With DFT (r2SCAN), we obtain for Mg2AgAl2 [C2/m] a DOS(E_F) of 0.30 per eV per atom.
Calculations on SrCu2GeS4 [C2] with DFT (r2SCAN) yield a magnitude of the Cu quadrupole coupling constant of 45.8 MHz, a highest ν_NQR(Cu) of 24.4 MHz, a principal component of the electric field gradient at the germanium site of 1.66 ×10²¹ V/m², a η of the EFG at Ge of 0.15, a magnitude of the Ge quadrupole coupling constant of 7.87 MHz and a highest ν_NQR(Ge) of 1.31 MHz.
Calculations on Ca3Zn6Sn5 [Pmmn] with DFT (r2SCAN) yield a Fermi-level density of states g(E_F) in the presence of SOC of 0.29 per eV per atom.
Calculations on Mn2Ga4O9 [C2/c] with r²SCAN+U yield a net magnetization of 0.00 μB/atom.
With r²SCAN+U+rVV10, we obtain for SrMn2Cl6 [P-31m] a principal component of the electric field gradient at the strontium site of -0.75 ×10²¹ V/m², a η of the EFG at Sr of 0.00, a magnitude of the Sr quadrupole coupling constant of 5.53 MHz, a highest ν_NQR(Sr) of 0.922 MHz, a principal component of the electric field gradient at the manganese site of 0.116 ×10²¹ V/m² and a η of the EFG at Mn of 0.00.
Calculations on Fr4AmO5 [C2] with DFT (r2SCAN) yield an electron effective mass along a direction 20° from [101] of 10 mₑ and an electron effective mass along a direction 6° from [10−1] of 44 mₑ.
With DFT (r2SCAN), we obtain for Y6Pd2In [Immm] an Y 4d orbital occupancy per atom of 2.0, an occupied Y 4d band center relative to the Fermi level of -1.52 eV, a Pd 4d orbital occupancy per atom of 9.2, an occupied Pd 4d band center relative to the Fermi level of -3.71 eV, an In 5s orbital occupancy per atom of 1.2 and an occupied In 5s band center relative to the Fermi level of -5.76 eV.
With DFT (r2SCAN), we obtain for YPd3 [P63/mmc] a CIE L* of 75, a redness (a*) of 1, a CIELAB b* of -4 and a chroma (C*_ab) of 4.
Calculations on Y2P4O13 [C222_1] with DFT (r2SCAN) yield an elastic tensor component C11 of 154 GPa, an elastic tensor component C12 of 21.9 GPa, an elastic tensor component C13 of 30.1 GPa, an elastic tensor component C22 of 136 GPa, an elastic tensor component C23 of 66.7 GPa and an elastic tensor component C33 of 162 GPa.
With DFT (r2SCAN), we obtain for Rh2Cu [P-3m1] an unscreened free-carrier plasma energy ħω_p of 7.15 eV, a minimum unscreened ħω_p over polarizations of 6.37 eV, a lowest plasmon energy of 22.32 eV, a negative of the ratio of the real to the imaginary part of the permittivity at 633 nm of 0.97, an α_s (opaque sample) of 21 % and a fraction of daylight transmitted by a 10-nm-thick film of 15 %.
Calculations on CaMgF4 [P4/nbm] with hybrid DFT (HSE06) yield a calculated energy band gap of 9.33 eV.
With r²SCAN+rVV10, we obtain for Rb2AuBi [Cmcm] a V/N of 38.2 Å^3/atom.
Calculations on Mg4ZrNb3N8 [R-3m] with DFT (r2SCAN) yield a mean Bader atomic volume of magnesium of 4.7 Å³, a mean Bader atomic volume of zirconium of 10.2 Å³, a mean Bader atomic volume of niobium of 10.4 Å³ and a mean Bader atomic volume of nitrogen of 13.8 Å³.
Calculations on ZrRhGa [P-62m] with DFT (r2SCAN) yield a B_0 of 160 GPa.
Calculations on La5ScZn6 [Immm] with DFT (r2SCAN) yield a resistivity–mean free path product along the worst axis of 20.9 ×10⁻¹⁶ Ω m².
With DFT (r2SCAN), we obtain for Rh2AgB [R-3m] an interband part of Im ε(ω) at a photon energy of 0.5 eV of 56, an interband part of Im ε(ω) at a photon energy of 0.75 eV of 35, an interband part of Im ε(ω) at a photon energy of 1 eV of 25, an interband part of Im ε(ω) at a photon energy of 1.25 eV of 20, an interband part of Im ε(ω) at a photon energy of 1.5 eV of 17 and an interband part of Im ε(ω) at a photon energy of 2 eV of 13.
Calculations on Ta4AlP [P4/mcc] with DFT (r2SCAN) yield a Ta 5d orbital occupancy per atom of 4.1, an occupied Ta 5d band center relative to the Fermi level of -2.52 eV, an Al 3p orbital occupancy per atom of 2.4, an occupied Al 3p band center relative to the Fermi level of -3.46 eV, a P 3p orbital occupancy per atom of 3.4 and an occupied P 3p band center relative to the Fermi level of -5.93 eV.
With DFT (r2SCAN), we obtain for K2SiO2S [P-1] a shortest Si–O distance of 1.58 Å, a shortest Si–S distance of 2.08 Å and a shortest K–O distance of 2.69 Å.
With DFT (r2SCAN), we obtain for HfZr2Ni3Al3 [Amm2] (remark: metallic, and in good metals electrons carry most of the heat) a bulk-to-shear modulus ratio of 2.06, a longitudinal sound velocity v_L of 5.86 km s⁻¹, a speed of sound (transverse waves) of 3.19 km s⁻¹, a v_m of 3.55 km s⁻¹, a Θ_D of 423 K and a minimum phonon thermal conductivity of 1.1 W/mK.
Calculations on Nb4Ni2In5 [P2/m] with DFT (r2SCAN) yield a CIE L* of 78, a redness (a*) of 1, a CIELAB b* of 2 and a chroma (C*_ab) of 2.
Calculations on Li2USn3Se6 [C2/m] with r²SCAN+rVV10 yield a m_e* of 7.70 mₑ.
With r²SCAN+U, we obtain for Sr3MnTa2O9 [P-3m1] a net magnetization of 0.00 μB/atom.
Calculations on Mo3Cr3B4 [Amm2] with DFT (r2SCAN) yield a rigidity modulus of 184 GPa, a tensile modulus of 445 GPa, a Poisson's ratio (μ) of 0.21, a density ρ of 7.90 g cm⁻³, a B of 251 GPa and an elastic anisotropy index Aᵁ of 0.31.
Calculations on Na2BePH [P21/m] with DFT (r2SCAN) yield a distance to the convex hull of 32 meV/atom, an E_coh of 2.77 eV/atom and a density ρ of 1.76 g cm⁻³.
Calculations on Ta5Cr4Rh [P4/mmm] with DFT (r2SCAN) yield a μ_0M_s of 0.13 T and a spin polarization ratio at the Fermi level of -45 %.
With DFT (r2SCAN), we obtain for HfZnAl [P6_3/mmc] a R(450 nm) of 44 %, a R(550 nm) of 47 %, a R(633 nm) of 50 % and a R(650 nm) of 50 %.
With DFT (r2SCAN), we obtain for Sc4AlC2Sb [P-6m2] a wavelength of the reflectance dip of 410 nm and a reflectance R(λ_dip) of 35 %.
With DFT (r2SCAN), we obtain for Hf6Si2B [P-62m] a PDOS(E_F) of hafnium 5d orbitals per eV per atom of Hf of 0.57, a PDOS(E_F) of silicon 3p orbitals per eV per atom of Si of 0.11 and a PDOS(E_F) of boron 2p orbitals per eV per atom of B of 0.080.
With DFT (r2SCAN), we obtain for ScHfFe2 [Fm-3m] an interband part of Im ε(ω) at a photon energy of 3 eV of 16 and an interband part of Im ε(ω) at a photon energy of 5 eV of 12.
With r²SCAN+rVV10, we obtain for Pb2(AsF6)(HF2)F2 [P-1] an average net Bader charge per Pb atom of 1.65 e, an average net Bader charge per As atom of 3.27 e, an average net Bader charge per H atom of 0.74 e and an average net Bader charge per F atom of -0.73 e.
Calculations on CoPdTeO6 [P-31c] with r²SCAN+U yield a net magnetization of 0.00 μB/atom.
Calculations on Ba2SiSe4 [Pnma] with r²SCAN with spin–orbit coupling yield an energy separation of the spin-split valence bands of 0.00 meV, a spin-splitting coefficient α_VB of 0.00 eV Å, a conduction band spin-splitting energy of 0.00 meV and a k-linear conduction-band spin-splitting coefficient of 0.00 eV Å.